First-principles data

DFT-PBEsol predicts that ZrTiC (space group R3m) has a volume of 14.7 Å³/atom.